DFT results

formula & symmetry & system & method & remark & maximum local spin moment [μB] \\
\hline
LuFeNO(110) & P4/mmm, no. 123 & 4.6 Å film & HSE06 & - & 3.591 \\
CoCuO$_{3}$ & R$\bar{3}$, no. 148 & point defect Rh$_{\mathrm{Co}}$, 1 in 8 & HSE06 & - & 1.011 \\
Cu$_{2}$Ge$_{3}$O$_{8}$ & C2/m, no. 12 & - & r2SCAN+D3(BJ)-ATM & not the ground state & 0.707 \\
Mo4GaS8 & F-43m & W substituting for Mo, 6.25% W & r2SCAN & - & 0.205 \\